DFT results

We ran CAM-B3LYP on CaYCuSTe2 (space group Cmcm) and found that its calculated widest gap near the Fermi level is 4.239 eV and its calculated gap between filled and empty levels is 4.239 eV. When Pb(In) (site 1 of 2) in indium telluride (In3Te4) (space group R-3m, no. 166) (1 in 12) is calculated with HSE06+D3(BJ), the density of states within about 0.4 eV of the Fermi level is 0.182 states/eV per atom.